Computed values

non-crystalline In₂O₃, In atom (with a share of the trapped electrons; neighbours O at 2.18, 2.22, 2.24, 2.32 and 2.36 Å; nearest metal In at 2.90 Å; 6.36 Å from the defect) at interstitial H (charge -1; as a hydroxyl; nearest metals In at 2.7 Å, In at 2.9 Å, In at 2.9 Å, In at 3.0 Å and In at 3.2 Å) | LAK ΔSCF on r²SCAN geometries (remark: not checked against measurements; a learned potential made the glass; the structure isn't a minimum in HSE06; it may ionize in a larger cell; metals trap two of the electrons, and in HSE06 such forms are almost never as stable as charge +1; includes a lasting rearrangement of the glass; without the cell's charged background, about 0.2 eV higher per unit of positive charge) | In 3d BE shift vs. mean In BE of the defect-free film: -0.27 eV
amorphous In-Ga-O with In:Ga = 3:1, In atom (neighbours O at 2.03, 2.11, 2.15 and 2.27 Å; H at 1.83 Å; nearest metal Ga at 3.04 Å; 1.83 Å from the defect) at interstitial H (charge -1; as H on metal; nearest metals In at 1.8 Å, In at 2.0 Å, Ga at 2.4 Å, In at 2.9 Å and In at 3.5 Å) | r²SCAN ΔSCF (remark: not checked against measurements; a learned potential made the glass; usually not the lowest form at this charge; includes a lasting rearrangement of the glass; without the cell's charged background, about 0.2 eV higher per unit of positive charge) | In 3d BE shift vs. mean In BE of the defect-free film: 0.12 eV
amorphous InGaZnO₄ with a low mass density of 4.75 g cm⁻³, In atom (with a share of the trapped electrons; neighbours O at 2.13, 2.15 and 2.16 Å; nearest metal Zn at 2.51 Å; 2.85 Å from the defect) at interstitial H (charge -1; as a hydroxyl; nearest metals Ga at 2.4 Å, In at 2.5 Å, Zn at 2.7 Å, In at 2.9 Å and In at 3.0 Å) | LAK ΔSCF on r²SCAN geometries (remark: not checked against measurements; a learned potential made the glass; metals trap two of the electrons, and in HSE06 such forms are almost never as stable as charge +1; without the cell's charged background, about 0.2 eV higher per unit of positive charge) | In 3d BE shift vs. mean In BE of the defect-free film: -0.61 eV
amorphous In-Ga-Zn-O (In:Ga:Zn = 2:2:1), In atom (with a share of the trapped electrons; neighbours O at 2.16, 2.17, 2.26 and 2.27 Å; nearest metal In at 2.79 Å; 3.98 Å from the defect) at interstitial H (charge -1; as a hydroxyl; nearest metals Zn at 2.4 Å, Zn at 2.5 Å, In at 2.8 Å, In at 2.9 Å and In at 2.9 Å) | HSE06 ΔSCF on r²SCAN geometries (remark: not checked against measurements; a learned potential made the glass; metals trap two of the electrons, and in HSE06 such forms are almost never as stable as charge +1; includes a lasting rearrangement of the glass; without the cell's charged background, about 0.2 eV higher per unit of positive charge) | In 3d BE shift vs. mean In BE of the defect-free film: -0.43 eV
amorphous In-Ga-Zn-O (In:Ga:Zn = 5:1:6), In atom (neighbours O at 2.13, 2.22, 2.25, 2.26 and 2.31 Å; H at 1.89 Å; nearest metal Zn at 3.15 Å; 1.89 Å from the defect) at interstitial H (charge -1; as H on metal; nearest metals In at 1.9 Å, In at 2.0 Å, In at 2.2 Å, Zn at 2.9 Å and In at 3.5 Å) | HSE06 ΔSCF on r²SCAN geometries (remark: not checked against measurements; a learned potential made the glass; usually not the lowest form at this charge; includes a lasting rearrangement of the glass; without the cell's charged background, about 0.2 eV higher per unit of positive charge) | In 3d BE shift vs. mean In BE of the defect-free film: 0.11 eV
amorphous In-Zn-O with In:Zn = 1:1, In atom (with a share of the trapped electrons; neighbours O at 2.07, 2.22, 2.23 and 2.27 Å; nearest metal Zn at 2.80 Å; 3.29 Å from the defect) at interstitial H (charge -1; as a hydroxyl; nearest metals In at 2.6 Å, In at 2.7 Å, In at 2.7 Å, Zn at 2.9 Å and Zn at 3.1 Å) | r²SCAN ΔSCF (remark: not checked against measurements; a learned potential made the glass; metals trap two of the electrons, and in HSE06 such forms are almost never as stable as charge +1; includes a lasting rearrangement of the glass; without the cell's charged background, about 0.2 eV higher per unit of positive charge) | In 3d BE shift vs. mean In BE of the defect-free film: -0.07 eV
zinc-blende indium monophosphide, point defect Cl_{P}, charge +2, atom: In with 3 P at 2.51 Å and 1 Cl at 2.87 Å, 2.9 Å from the defect | PBEsol ΔSCF on r²SCAN geometries (remark: such values missed their lab check, which had only other elements; one k-point can split like atoms by about 0.3 eV) | change in indium 3d binding energy from its perfect-crystal value: 0.92 eV
amorphous InGaZnO₄ with an amorphous Al₂O₃ overlayer, In atom (bonded to 2 O at 2.15 to 2.18 Å and 1 Al at 2.68 Å; 1.3 Å from the defect's centre; 1.1 Å into the amorphous Al2O3 from the interface) at an O vacancy (charge 0; 2.0 Å into the amorphous Al2O3 from the interface) in a stack | PBEsol ΔSCF on HSE06 geometries (remark: atoms' shifts narrowly missed their lab check; one small model of the interface; includes a wider rearrangement of the stack; not converged with the cell's size) | In 3d core-level shift (CLS) referenced to the same atom in the defect-free cell: 0.05 eV | initial-state In 3d binding energy shift relative to the same atom in the defect-free structure: 0.29 eV
amorphous In-Ga-Zn-O (In:Ga:Zn = 4:2:3), In atom (with a share of the trapped electrons; neighbours O at 2.08, 2.20, 2.34 and 2.37 Å; nearest metal In at 2.94 Å; 1.63 Å from the defect) at an O vacancy (charge 0; the missing O was bonded to 3 In; nearest metals In at 1.6 Å, In at 2.0 Å, In at 2.2 Å, Ga at 3.0 Å and Zn at 3.2 Å) | HSE06 ΔSCF on r²SCAN geometries (remark: not checked against measurements; a learned potential made the glass) | In 3d BE shift vs. mean In BE of the defect-free film: -0.44 eV
amorphous In-Ga-Zn oxide (In:Ga:Zn = 1:3:2), In atom (with a share of the trapped electrons; neighbours O at 2.08, 2.19 and 2.37 Å; nearest metal Ga at 2.71 Å; 2.96 Å from the defect) at an O vacancy holding one H (charge -1; as H on metal; the missing O was bonded to 1 In and 2 Ga; nearest metals Ga at 1.8 Å, Ga at 2.0 Å, Ga at 2.8 Å, In at 3.0 Å and Zn at 3.3 Å) | LAK ΔSCF on r²SCAN geometries (remark: not checked against measurements; a learned potential made the glass; metals trap two of the electrons, and in HSE06 such forms are almost never as stable as charge +1; includes a lasting rearrangement of the glass; without the cell's charged background, about 0.2 eV higher per unit of positive charge) | In 3d BE shift vs. mean In BE of the defect-free film: -0.30 eV
amorphous In-Ga-Zn-O (In:Ga:Zn = 10:1:1), In atom (with a share of the trapped electrons; neighbours O at 2.08, 2.11 and 2.17 Å; nearest metal In at 2.69 Å; 2.64 Å from the defect) at an O vacancy holding one H (charge -1; as H on metal; the missing O was bonded to 3 In; nearest metals In at 2.1 Å, In at 2.2 Å, In at 2.3 Å, In at 2.6 Å and In at 3.6 Å) | r²SCAN ΔSCF (remark: not checked against measurements; a learned potential made the glass; it may ionize in a larger cell; metals trap two of the electrons, and in HSE06 such forms are almost never as stable as charge +1; without the cell's charged background, about 0.2 eV higher per unit of positive charge) | In 3d BE shift vs. mean In BE of the defect-free film: -0.12 eV
amorphous In-Zn-O with In:Zn = 1:5, In atom (with a share of the trapped electrons; neighbours O at 2.10, 2.14, 2.17 and 2.18 Å; nearest metal Zn at 2.79 Å; 4.47 Å from the defect) at interstitial H (charge -1; as a hydroxyl; nearest metals Zn at 2.3 Å, Zn at 2.3 Å, In at 2.5 Å, Zn at 2.6 Å and Zn at 2.6 Å) | HSE06 ΔSCF on r²SCAN geometries (remark: not checked against measurements; a learned potential made the glass; it may ionize in a larger cell; metals trap two of the electrons, and in HSE06 such forms are almost never as stable as charge +1; includes a lasting rearrangement of the glass; without the cell's charged background, about 0.2 eV higher per unit of positive charge) | In 3d BE shift vs. mean In BE of the defect-free film: -1.01 eV
amorphous HfO2 on amorphous InGa3Zn2O8, In atom (bonded to 3 O at 2.11 to 2.24 Å and 1 Zn at 2.76 Å; 1.6 Å from the defect's centre; 1.4 Å into the amorphous InGa3Zn2O8 from the interface) at an O vacancy (charge 0; 2.5 Å into the amorphous InGa3Zn2O8 from the interface) in a stack | HSE06 ΔSCF (remark: atoms' shifts narrowly missed their lab check; one small model of the interface) | EB − ⟨EB⟩ for In 3d (average taken inside the amorphous InGa₃Zn₂O₈ without the defect): -0.18 eV
amorphous In-Ga-O with In:Ga = 1:1, In atom (with a share of the trapped electrons; neighbours O at 2.15 and 2.26 Å; nearest metal Ga at 2.87 Å; 3.63 Å from the defect) at an O vacancy holding one H (charge -1; as H on metal; the missing O was bonded to 3 In; nearest metals In at 1.6 Å, In at 2.1 Å, Ga at 3.1 Å, In at 3.5 Å and In at 3.6 Å) | HSE06 ΔSCF on r²SCAN geometries (remark: not checked against measurements; a learned potential made the glass; it may ionize in a larger cell; metals trap two of the electrons, and in HSE06 such forms are almost never as stable as charge +1; without the cell's charged background, about 0.2 eV higher per unit of positive charge) | In 3d BE shift vs. mean In BE of the defect-free film: -0.90 eV
amorphous In-Ga-Zn-O (In:Ga:Zn = 3:1:2), metal atom (of those within 4 Å) whose 1s level changes most at interstitial H (charge +1) | LAK ΔSCF on r²SCAN geometries (remark: not checked against measurements; a learned potential made the glass; without the cell's charged background, about 0.2 eV higher per unit of positive charge; some sites aren't minima in HSE06; some sites include a lasting rearrangement of the glass) | In 3d ⟨ΔEb⟩ over the 4 sites with bonds to 5 O (zero at the mean In binding energy of the film without defects): 0.07 eV | In 3d ⟨ΔEb⟩ over the 6 sites with bonds to 6 O (zero at the mean In binding energy of the film without defects): 0.13 eV
amorphous In-Ga-Zn-O (In:Ga:Zn = 4:1:1), In atom (with a share of the trapped electrons; neighbours O at 2.25, 2.25, 2.30 and 2.39 Å; nearest metal In at 3.01 Å; 3.86 Å from the defect) at interstitial H (charge -1; as a hydroxyl; nearest metals Ga at 2.5 Å, Zn at 2.7 Å, In at 2.7 Å, Zn at 3.1 Å and In at 3.2 Å) | LAK ΔSCF on r²SCAN geometries (remark: not checked against measurements; a learned potential made the glass; it may ionize in a larger cell; metals trap two of the electrons, and in HSE06 such forms are almost never as stable as charge +1; without the cell's charged background, about 0.2 eV higher per unit of positive charge) | In 3d BE shift vs. mean In BE of the defect-free film: -0.34 eV
amorphous In-Ga-Zn-O (In:Ga:Zn = 1:1:4), In atom (neighbours O at 2.04, 2.14, 2.15, 2.18 and 2.19 Å; nearest metal Zn at 3.13 Å), quenched structure 3, no defects | r²SCAN ΔSCF (remark: not checked against measurements; a learned potential made the glass) | In 3d BE shift vs. mean In BE of the defect-free film: -0.22 eV
amorphous In-Ga-Zn oxide (In:Ga:Zn = 5:1:3), In atom (with a share of the trapped electrons; neighbours O at 2.17, 2.21 and 2.30 Å; nearest metal In at 2.94 Å; 1.35 Å from the defect) at an O vacancy (charge 0; the missing O was bonded to 2 In and 1 Zn; nearest metals In at 1.4 Å, In at 2.1 Å, Zn at 2.2 Å, In at 3.2 Å and Zn at 3.3 Å) | HSE06 ΔSCF on r²SCAN geometries (remark: not checked against measurements; a learned potential made the glass) | In 3d BE shift vs. mean In BE of the defect-free film: 0.13 eV
amorphous In-Ga-O with In:Ga = 1:5, In atom (with a share of the trapped electrons; neighbours O at 2.09, 2.12 and 2.19 Å; nearest metal Ga at 2.48 Å; 2.64 Å from the defect) at interstitial H (charge -1; as a hydroxyl; nearest metals Ga at 2.3 Å, Ga at 2.4 Å, In at 2.6 Å, Ga at 2.8 Å and Ga at 3.0 Å) | r²SCAN ΔSCF (remark: not checked against measurements; a learned potential made the glass; metals trap two of the electrons, and in HSE06 such forms are almost never as stable as charge +1; without the cell's charged background, about 0.2 eV higher per unit of positive charge) | In 3d BE shift vs. mean In BE of the defect-free film: -0.25 eV
amorphous In-Zn-O with In:Zn = 1:3, In atom (with a share of the trapped electrons; neighbours O at 2.11, 2.18, 2.21 and 2.28 Å; nearest metal In at 3.02 Å; 1.96 Å from the defect) at an O vacancy (charge 0; the missing O was bonded to 3 In and 1 Zn; nearest metals In at 2.0 Å, In at 2.0 Å, In at 2.7 Å, Zn at 2.7 Å and Zn at 2.9 Å) | r²SCAN ΔSCF (remark: not checked against measurements; a learned potential made the glass; it may ionize in a larger cell) | In 3d BE shift vs. mean In BE of the defect-free film: -0.32 eV